First-principles data

gaseous SnMeF3, name: trifluoro(methyl)tin | binary-encounter-Bethe (BEB) theory on Hartree-Fock orbitals with an ωB97M-V threshold (remark: not checked against measurements) | total electron-impact ionization cross section at 200 eV: 7.12 Å² | total electron-impact ionization cross section at 500 eV: 4.56 Å² | total electron-impact ionization cross section at 1000 eV: 2.86 Å²